1. wurtzite-type Al0.75Sc0.25N with lanthanum substituted on 16.7% of the cation sites, (0001) film at +1% biaxial strain, one quasi-random Al28Sc12La8N48 cell, single domain: DFT-PBEsol (remark: not checked against measurements) stiffness tensor element c11 207 GPa, stiffness tensor element c12 122 GPa, stiffness tensor element c13 112 GPa, stiffness tensor element c33 179 GPa, stiffness tensor element c44 67 GPa
2. gas-phase proton-transfer reaction MoO2I2 + HCOOH → MoO2(HCOO)I + HI: PW6B95-D3(BJ)//ωB97X-D3(BJ) (remark: the same calculation in ωB97M-V missed its lab check on transition metals' reaction enthalpies) molar reaction enthalpy Δ_rH at T = 298 K 33.1 kJ mol⁻¹
3. alpha-quartz silicon(IV) oxide, arsenic-hydrogen pair (As(Si)–H(i)), charge +1, spin 1/2, about C1 symmetry, nucleus: Si with 4 O at 1.60 to 1.65 Å, 3.19 Å from the atom with the most spin: r2SCAN on HSE06 geometries (remark: this charge is never the stable one) site spin magnetisation (Voronoi-cell integration) 0.005 electrons
4. amorphous Al2O3 with 7.2 OH per 100 Å² of surface, reaction O-H* + MoO2Cl2 → O-MoO2Cl* + HCl at a full inhibitor layer of methanesulfonic acid (bound by MeSO3H + OH* → CH3SO3* + H2O; 3.6 per nm²), less one molecule per cell,, 1.11 nm² cell, gas at 10 Pa: transition-state theory on HSE06-D3(BJ)//r2SCAN+rVV10 (remark: not checked against measurements; one patch of a glass that a learned potential made; the slab has a lower form; with estimated vibrations) E_a(from adsorbed state, 400 °C) in the Arrhenius rate law 1.23 eV, log10[k(400 °C)/s⁻¹] for the adsorbed precursor state reacting 4.0, log10 of the probability of reaction per gas-surface collision at 400 °C -3.5
5. clean W(110), reaction MoCl5 → MoCl4* + Cl* at a full inhibitor layer of bis(dimethylamino)dimethylsilane (bound by SiMe2(NMe2)2 → SiC4H12N* + C2H6N*; 1.3 per nm²), less one molecule per cell,, 1.48 nm² cell, gas at 10 Pa: transition-state theory on optB88-vdW//r2SCAN+rVV10 (remark: not checked against measurements; with estimated vibrations) log10[k(400 °C)/s⁻¹] for the adsorbed precursor state reacting 9.8
6. amorphous In-Ga-Zn oxide (In:Ga:Zn = 2:1:1), In atom (bonded to 5 O; 3.96 Å from the defect) at an O vacancy holding one H (charge +1; as H on metal; the missing O was bonded to 1 In, 1 Ga and 1 Zn; nearest metals Ga at 1.8 Å, In at 2.3 Å, Zn at 2.6 Å, Ga at 3.3 Å and Zn at 3.5 Å): LAK on r2SCAN geometries (remark: such values missed their lab check, which had only other elements; a learned potential made the glass) quadrupole coupling constant C_Q of ¹¹⁵In -345 MHz
7. gaseous Nb(O)H⁻, quartet, anion of: hydridooxoniobium: ωB97X-D3(BJ) (remark: a ground state's spin is unsure) zero-point energy 0.175 eV
8. W2C [P-31m], Ru migration by the vacancy mechanism, on W's site, paired with a vacancy of W: RPBE on r2SCAN geometries (remark: not checked against measurements; activation energies built on it missed their lab check) migration energy along [001] 2.94 eV, upper bound on the migration barrier for three-dimensional diffusion 3.11 eV, E_saddle,max (solute hops) − E_min (solute–vacancy pair) 2.33 eV
9. gas-phase reaction e + TaO(OH)3 → Ta(OH)3 + O⁺ + 2e: CCSD(T)//ωB97X-D3(BJ) (remark: not checked against measurements) 0 K thermochemical threshold energy 21.54 eV
10. polar orthorhombic (Pca21) ZrO2 with La on 12.5% of the cation sites and F on 6.25% of the anion sites, stress-free, one quasi-random Zr28La4O60F4 cell, single domain, axis 1 the long one and 3 along the polarization as counted from fluorite: DFT-r2SCAN (remark: not checked against measurements) piezoelectric coefficient d33 -1.4 pm/V, piezoelectric coefficient d31 -5.6 pm/V, piezoelectric coefficient d32 -1.8 pm/V, piezoelectric coefficient d15 -4.5 pm/V, piezoelectric coefficient d24 8.2 pm/V, d33,f (clamped film, along c) -3.68 pm/V
11. CCCCC(ads) → CCC(ads) + C2(ads) on Si-terminated t-MoSi2(112): optB88-vdW//rev-vdW-DF2 (remark: not checked against measurements; the surface itself rearranges) reaction energy relative to isolated adsorbed species, without coadsorbate interactions 0.72 eV
12. In in place of one Si atom 3.2 Å below the Si-terminated Mo3Si(110) surface: rev-vdW-DF2 (remark: this method missed its lab check on pure metals) substitutional incorporation energy (In source: gaseous InH3 minus 3/2 H2, Si sink: crystalline Si) -0.07 eV